Computed values

A Ga atom (neighbours O at 1.86, 1.90, 1.95 and 1.99 Å; H at 1.72 Å; nearest metal Ga at 3.00 Å; 1.72 Å from the defect) at an O vacancy holding two H (charge +2; as one H on metal and a hydroxyl; the missing O was bonded to 2 In and 2 Ga; nearest metals Ga at 1.8 Å, In at 2.0 Å, Ga at 2.4 Å, In at 2.6 Å and In at 3.7 Å) in amorphous InGaZnO4 (cooled at 270 K/ps) was studied in LAK ΔSCF on r2SCAN geometries (remark: not checked against measurements; a learned potential made the glass; without the cell's charged background, about 0.2 eV higher per unit of positive charge), where its Ga 2p chemical shift in binding energy, referenced to the average of all Ga sites in the defect-free film equals 0.40 eV. Within HSE06 ΔSCF on r2SCAN geometries, a Ga atom (neighbours O at 1.83, 1.84, 1.88 and 1.96 Å; nearest metal Zn at 2.91 Å; 2.88 Å from the defect) at interstitial H (charge +1; as a hydroxyl; nearest metals In at 2.6 Å, In at 2.7 Å, Ga at 2.9 Å, In at 3.0 Å and Ga at 3.1 Å) in amorphous In-Ga-Zn oxide (In:Ga:Zn = 3:1:2) (remark: not checked against measurements; a learned potential made the glass; without the cell's charged background, about 0.2 eV higher per unit of positive charge) is found to have a Ga 2p chemical shift in binding energy, referenced to the average of all Ga sites in the defect-free film of 0.12 eV. Within LAK ΔSCF on r2SCAN geometries, a Ga atom (with a share of the trapped electrons; neighbours O at 1.87, 1.87, 2.16 and 2.34 Å; nearest metal Ga at 2.68 Å; 1.59 Å from the defect) at an O vacancy (charge 0; the missing O was bonded to 2 Ga and 1 Zn; nearest metals Ga at 1.6 Å, Ga at 1.6 Å, Zn at 2.4 Å, Zn at 3.2 Å and Zn at 3.6 Å) in amorphous 1:1:2 indium-gallium-zinc oxide (remark: not checked against measurements; a learned potential made the glass) is found to have a Ga 2p chemical shift in binding energy, referenced to the average of all Ga sites in the defect-free film of -0.17 eV. The complex formed by a Cl-on-O substitution and a N-on-O substitution in monoclinic Ga2O3 (charge 0, on the O site with 3 Ga at 1.84 to 1.94 Å and the O site with 4 Ga at 1.87 to 2.07 Å, atom: Ga with 4 O at 1.94 to 2.06 Å, 1 N at 1.96 Å and 1 Cl at 2.44 Å, 2.0 Å from the defect) was studied in HSE06 ΔSCF on r2SCAN geometries (remark: such values missed their lab check, which had only other elements), where its Ga 2p binding energy shift with respect to the corresponding site in the pristine bulk equals -0.15 eV and its Ga 2p core-level shift with respect to the site-averaged pristine bulk value equals -0.19 eV. A Ga atom (with a share of the trapped electrons; neighbours O at 1.86, 1.95 and 1.96 Å; H at 1.90 Å; nearest metal Ga at 2.48 Å; 1.52 Å from the defect) at an O vacancy holding one H (charge -1; as H on metal; the missing O was bonded to 3 Ga; nearest metals Ga at 1.5 Å, Ga at 1.7 Å, Ga at 2.1 Å, Ga at 3.2 Å and Ga at 3.4 Å) in gallium zinc oxide (amorphous, 5 Ga per 1 Zn) was studied in r2SCAN ΔSCF (remark: not checked against measurements; a learned potential made the glass; metals trap two of the electrons, and in HSE06 such forms are almost never as stable as charge +1; without the cell's charged background, about 0.2 eV higher per unit of positive charge), where its Ga 2p chemical shift in binding energy, referenced to the average of all Ga sites in the defect-free film equals -0.73 eV. A Ga atom (bonded to 4 N at 1.94 to 1.96 Å; 6.2 Å into the GaN from the interface at the Ga face (0001) of GaN) in a stack of coherently strained Al0.5Ga0.5N on GaN(0001) was studied in HSE06 ΔSCF (remark: atoms' shifts narrowly missed their lab check; one small model of the interface; the alloy is an ordered stand-in), where its gallium 2p binding energy minus its average over the interior of the GaN equals -0.01 eV. Within HSE06 ΔSCF on r2SCAN geometries, a Ga atom (neighbours O at 1.81, 1.82 and 1.91 Å; H at 1.57 Å; nearest metal Ga at 2.85 Å; 1.57 Å from the defect) at an O vacancy holding two H (charge 0; as two H on metals; the missing O was bonded to 1 In, 1 Ga and 2 Zn; nearest metals In at 1.9 Å, Ga at 2.0 Å, Zn at 2.1 Å, Zn at 2.2 Å and Zn at 3.6 Å) in amorphous 2:1:1 indium-gallium-zinc oxide (remark: not checked against measurements; a learned potential made the glass) is found to have a Ga 2p chemical shift in binding energy, referenced to the average of all Ga sites in the defect-free film of -0.02 eV. Within HSE06 ΔSCF on r2SCAN geometries, a Ga atom (with a share of the trapped electrons; neighbours O at 1.84, 1.89 and 2.01 Å; nearest metal Ga at 2.42 Å; 2.49 Å from the defect) at an O vacancy holding one H (charge -1; as H on metal; the missing O was bonded to 3 Ga; nearest metals Ga at 1.8 Å, Ga at 2.4 Å, Ga at 2.5 Å, Ga at 2.6 Å and Zn at 3.0 Å) in amorphous Ga-Zn oxide (Ga:Zn = 2:1) (remark: not checked against measurements; a learned potential made the glass; metals trap two of the electrons, and in HSE06 such forms are almost never as stable as charge +1; without the cell's charged background, about 0.2 eV higher per unit of positive charge) is found to have a Ga 2p chemical shift in binding energy, referenced to the average of all Ga sites in the defect-free film of -0.58 eV. A Ga atom (neighbours O at 1.82, 1.89, 1.98 and 2.05 Å; H at 1.66 Å; nearest metal Ga at 2.98 Å; 1.66 Å from the defect) at an O vacancy holding one H (charge +1; as H on metal; the missing O was bonded to 3 In and 1 Ga; nearest metals Ga at 1.9 Å, In at 2.2 Å, In at 2.5 Å, In at 2.8 Å and In at 3.2 Å) in amorphous In-Ga oxide (In:Ga = 1:1) was studied in LAK ΔSCF on r2SCAN geometries (remark: not checked against measurements; a learned potential made the glass; without the cell's charged background, about 0.2 eV higher per unit of positive charge), where its Ga 2p chemical shift in binding energy, referenced to the average of all Ga sites in the defect-free film equals -0.01 eV. Within PBEsol ΔSCF on r2SCAN geometries, interstitial O in zinc-blende GaAs (F-43m) (charge -2, atom: Ga with 1 O at 2.06 Å and 4 As at 2.45 to 2.70 Å, 2.1 Å from the defect) (remark: such values missed their lab check, which had only other elements; one k-point can split like atoms by about 0.3 eV) is found to have a binding-energy shift of the Ga 2p photoemission peak from its position in the defect-free material of -0.73 eV. The complex formed by a F-on-N substitution and a P-on-N substitution in wurtzite GaN (P6_3mc, hexagonal) (charge +2, atom: Ga with 2 N at 1.87 Å, 1 P at 2.18 Å and 1 F at 2.24 Å, 2.2 Å from the defect) was studied in r2SCAN ΔSCF (remark: such values missed their lab check, which had only other elements), where its binding-energy shift of the Ga 2p photoemission peak from its position in the defect-free material equals 1.44 eV, its initial-state Ga 2p binding-energy shift with respect to the pristine crystal equals 1.66 eV and its core-hole screening component of the gallium 2p XPS chemical shift vs. the defect-free crystal equals -0.22 eV. A Ga atom (neighbours O at 1.88, 1.91, 1.97 and 2.00 Å; H at 1.75 Å; nearest metal Zn at 2.71 Å; 1.75 Å from the defect) at interstitial H (charge -1; as H on metal; nearest metals Ga at 1.8 Å, Zn at 1.9 Å, In at 2.0 Å, Ga at 3.3 Å and Zn at 3.7 Å) in amorphous 2:2:1 indium-gallium-zinc oxide was studied in HSE06 ΔSCF on r2SCAN geometries (remark: not checked against measurements; a learned potential made the glass; usually not the lowest form at this charge; without the cell's charged background, about 0.2 eV higher per unit of positive charge), where its Ga 2p chemical shift in binding energy, referenced to the average of all Ga sites in the defect-free film equals 0.26 eV.